Calculated properties

1. gas-phase dissociative electron attachment e⁻ + WCp(CO) → W(CO) + Cp⁻: r2SCAN-D4//ωB97X-D3(BJ) (remark: not checked against measurements; a ground state's spin is unsure) thermodynamic energy threshold E_thr at 0 K 2.72 eV
2. gas-phase electron-impact dissociative ionization e + MoSF2 → MoF2⁺ + S + 2e: B2GP-PLYP-D3(BJ)//ωB97X-D3(BJ) (remark: not checked against measurements; spin-contaminated) thermodynamic energy threshold E_thr at 0 K 13.43 eV
3. gas-phase dissociative ionization e⁻ + SiMe2(NCO) → SiMe2 + NCO⁺ + 2 e⁻: r2SCAN-D4//ωB97X-D3(BJ) (remark: not checked against measurements) thermodynamic energy threshold E_thr at 0 K 16.03 eV
4. H⁺ fragment ion production via e⁻ + SiH2I2 → SiHI2 + H⁺ + 2e⁻ in the gas phase: r2SCAN-D4//ωB97X-D3(BJ) (remark: not checked against measurements) thermodynamic energy threshold E_thr at 0 K 17.07 eV
5. the gas-phase ion-pair formation e⁻ + SiH3(vinyl) → SiH3⁻ + C2H3⁺ + e⁻: PBE0-D3(BJ)//ωB97X-D3(BJ) (remark: not checked against measurements) thermodynamic energy threshold E_thr at 0 K 11.32 eV
6. gas-phase dissociative electron attachment e⁻ + SiH2(NHtBu) → SiH2 + NHtBu⁻: ωB97M-V//ωB97X-D3(BJ) (remark: not checked against measurements) thermodynamic energy threshold E_thr at 0 K 2.38 eV
7. gas-phase dissociative ionization e⁻ + ZnMe(SiMe3) → ZnMe⁺ + SiMe3 + 2 e⁻: PBE0-D3(BJ)//ωB97X-D3(BJ) (remark: not checked against measurements) thermodynamic energy threshold E_thr at 0 K 10.09 eV
8. gas-phase ion-pair formation e⁻ + BHEt2 → BHEt⁺ + C2H5⁻ + e⁻: PBE0-D3(BJ)//ωB97X-D3(BJ) (remark: not checked against measurements) thermodynamic energy threshold E_thr at 0 K 11.47 eV
9. Br⁺ fragment ion production via e⁻ + CClBrI2 → CClI2 + Br⁺ + 2e⁻ in the gas phase: PBE0-D3(BJ)//ωB97X-D3(BJ) thermodynamic energy threshold E_thr at 0 K 13.85 eV
10. gas-phase dissociative ionization e⁻ + GeMe3(CF3) → GeMe2(CF3) + CH3⁺ + 2 e⁻: r2SCAN-D4//ωB97X-D3(BJ) (remark: not checked against measurements) thermodynamic energy threshold E_thr at 0 K 13.36 eV
11. gas-phase dissociative ionization e⁻ + GaMe2(SMe) → GaMe(SMe) + CH3⁺ + 2 e⁻: ωB97M-V//ωB97X-D3(BJ) (remark: not checked against measurements) thermodynamic energy threshold E_thr at 0 K 12.92 eV
12. gas-phase dissociative electron attachment e⁻ + GaCl2(SMe) → GaCl(SMe)⁻ + Cl: ωB97M-V//ωB97X-D3(BJ) (remark: not checked against measurements) thermodynamic energy threshold E_thr at 0 K 1.60 eV